Ni2Fe (space group Cmcm), (001)-oriented surface, 8.7 Å slab; r2SCAN; net magnetization: 1.5 μB per atom
Y5CS5 (space group C2/m); r²SCAN-L (remark: doubtful: it includes the strain energy of another functional's geometry); formation enthalpy: -2.0 eV atom⁻¹
Ti3Pd (space group Pm-3n), Ag substituting for Pd, 1 in 8; PBEsol; density of states within about 0.4 eV of the Fermi energy: 1.300 states/eV per atom
TaCu2Al (space group P4mm); LDA (remark: doubtful: it includes the strain energy of another functional's geometry); formation enthalpy: -0.1 eV atom⁻¹
Ba2SiS4 (space group Ama2); DD-r²SCANH; calculated band gap: 4.8 eV
Ta3Re3S11Cl (space group P-1), far pair; HSE06+D3(BJ); density of states within about 0.4 eV of the Fermi energy: 0.149 states/eV per atom
TaSi2 (space group P3112), Fe atom occupying a Ta lattice site (Fe_Ta), on 1 of 9 sublattice sites; HSE06; substitutional energy: 3.3 eV
Zn3Ni2Pd2 (space group R-3m); r2SCAN; formation enthalpy: -0.3 eV atom⁻¹